Al3P2Sb (#115) | r²SCAN+SOC | E_f -0.53 eV per atom
L12 ZrPt3 (Pm-3m), -1.5% biaxial strain in the (001) plane | GGA-PBEsol (remark: without LO-TO splitting) | maximum zone-center phonon frequency (no LO-TO splitting) 189 cm-1
SrTaNO2 (#99) | r²SCAN | m_h* (harmonic average over directions) 0.510 mₑ
CsKAgAs (#40) | GGA-PBEsol | CBM effective mass 0.27 mₑ
Ca2SiS4 (calcium thiosilicate) (#40) | r²SCANh | calculated bandgap 4.22 eV
TiMo3S4Te4 (#156), uniaxial strain ε = +1% along [11-20] | r²SCAN+D3(BJ) (remark: without LO-TO splitting) | maximum zone-center phonon frequency (no LO-TO splitting) 429 cm-1
MoAl2 (#65), lattice fixed to that of TaAl2 | HSE | softest optical mode frequency at q = 0 (negative if unstable) 122.3 cm-1
LiFeO3 (#148) | r²SCAN (remark: without LO-TO splitting) | maximum zone-center phonon frequency (no LO-TO splitting) 665 cm-1
CsCoS2 (#71), -3.6% strain along the [001] axis, no transverse cell relaxation | r²SCAN | electronic DOS in a window of about ±0.2 eV centered on the Fermi energy 0.429 states/eV per atom | near-E_F spin polarization 59.42 % | maximum local spin moment 2.499 μB | energy relative to the unstrained structure 3.124 meV per atom | tension-positive uniaxial stress -0.960 GPa
GeHfO4 (#65) | PBEsol on HSE06 bands with spin–orbit coupling | electron mobility averaged over all directions at 300 K 209.8 cm²/(V s)
Sb3GaS3Se3 (#146) | GGA-PBEsol | mean atomic volume 25.6 A^3/atom
HfNbCAl (#186) | MACE-MPA-0 (machine-learned potential) (remark: without LO-TO splitting) | maximum zone-center phonon frequency (no LO-TO splitting) 515 cm-1